First-principles data

Crystal  Case  Method  Remark  Result
(001)-oriented anatase TiO2 after surface hydroxylation (4.7 × 10¹⁴ terminal OH groups/cm²)  C atom (in C3H8O2Ti; bonded to H, O and 2 C) of the adsorbed product of the step (O)2Ti(OiPr)2* + H2O → (O)2Ti(OH)(OiPr)* + iPrOH (earlier: Ti(OiPr)4 binds at O-H and loses OiPr as iPrOH, then the grafted group loses OiPr as iPrOH to another O-H), coverage 0.78 per nm²  r2SCAN on r2SCAN+rVV10 geometries  the real surface's full reconstruction is left out; the product may have lower forms  Bader charge of C (ground state) 0.50 e; Bader charge of C (with the core hole, counting its charge) -0.53 e; adsorbate's gain of Bader electrons with the core hole (which overstates the charge transfer) 0.17
clean Ir(111)  band of the Ir-H stretch of IrH bonded to 9 Ir and Si (one mode per cell) at the reacting site before the step SiH3* → SiH2* + H* (earlier: SiH4 dissociates at its bond to H), 1.0 nm² cell  rev-vdW-DF2  such values missed their lab check in r2SCAN+rVV10; one H had left the Si atom beforehand, which the equation doesn't show  harmonic wavenumber 2060 cm-1
N,N'-dimethylacetamidinate detachment step Al(CH3CH(CH2)CH3)2(Me-amd)(ad) → Al(CH3CH(CH2)CH3)2(ad) + Me-amd(ad) on the Al/Ru-terminated (110) facet of RuAl  Me-amd: N,N'-dimethylacetamidinate  optB88-vdW//rev-vdW-DF2  the same calculation in rev-vdW-DF2 missed its lab check  activation barrier from the adsorbed reactant 0.49 eV; energy of the transition state relative to the gas-phase reactant -2.09 eV
aqueous oxidation of the SiH2-Si back bond at an edge site of an H-capped Si10 cluster modelling silicon (100), by H2O2 with HCl  3 further explicit waters, etchant at 1 mol/L, its parts already together, one-step oxidation  r2SCAN-D4/SMD//B3LYP-D4  this method missed its lab check; another saddle is lower in this method  Gibbs energy barrier at 25 °C (largest rise from the reactants or any minimum reached first) 102.2 kJ/mol; log10 of the Eyring rate per bond in s⁻¹ (25 °C, 1 mol/L of preassociated etchant) -5.1